DFT results

Within r²SCAN ΔSCF on r²SCAN+rVV10 geometries, a surface N atom (bonded to 2 Si, and to Ga of the adsorbate; 1.4 Å below the adsorbate-free surface's top heavy atom) beside the adsorbed product of the step N-H* + GaEt3 → N-GaEt2* + C2H6 on β-Si3N4(0001) with 6.0 NH2 and 6.0 NH per nm² (coverage 0.67 per nm²) (remark: its lab check passed, but had no case like this; the product may have lower forms) is found to have a N 1s core ionization energy (relative to the vacuum level of the surface with no adsorbate, calibrated using one experimental peak) of 400.00 eV, a N 1s BE shift from the substrate signal of -0.42 eV, a ΔBE_initial(N 1s) vs. substrate peak of -0.23 eV and a final-state (screening) contribution to the N 1s binding energy shift from the substrate line of -0.19 eV.
A Cl atom (bonded to Hf; Cl-Hf 2.40 Å; one of 2 alike) of intact adsorbed HfCl4 on amorphous SiO2 bearing 4.1 silicon-bound CH3 groups per square nanometer (coverage 0.69 per nm²) was studied in r²SCAN ΔSCF on r²SCAN+rVV10 geometries (remark: its lab check passed, but had no case like this; one small patch, and a learned potential made the glass; at best metastable, as a reacted form is lower), where its Cl 2p3/2 core ionization energy (relative to the vacuum level of the surface with no adsorbate, calibrated using one experimental peak) equals 203.19 eV.
Within transition-state theory on rev-vdW-DF2//r²SCAN+rVV10, the reaction Mo(CO)6 → Mo(CO)5* + CO* at a full inhibitor layer of (dimethylamino)trimethylsilane (bound by SiMe3(NMe2) → SiC5H14N* + ½ H2; 2.0 per nm²), less one molecule per cell, on bare Mo(110) (1.54 nm² cell, gas at 10 Pa) (remark: not checked against measurements; from a constrained structure, not a true saddle; with estimated vibrations) is found to have a log10 of the backward rate constant (s⁻¹) at 250 °C of 10.8 and a log10 of the site-normalized forward reaction rate in s⁻¹ at 250 °C, treating the reaction as irreversible of 4.2.
Within rev-vdW-DF2 on r²SCAN+rVV10 geometries, one Cl2 molecule in organosilicate glass (SiCOH) with two methyl groups to three Si (modelled as Si27C18O45H54) (at one cell's lowest site, centred 1.96 Å from the nearest atom of the undisturbed glass, closest contact Cl to H 2.74 Å) (remark: not checked against measurements; the glass is a bond-switching model; for the intact gas, which may also react with the glass) is found to have a solution energy (relative to the free gas, negative if bound) of -0.25 eV.